First-principles data

Task: estimate the r²SCAN result for Sr2Ag2S2Se (C2/m, No. 12).
Answer: mean bond length at the Sr site for 9-fold coordination 3.205 Å

Task: estimate the r²SCAN result for Ba2Sr2ZnCd (Amm2, No. 38).
Answer: mean bond length at the Sr site for 9-fold coordination 3.812 Å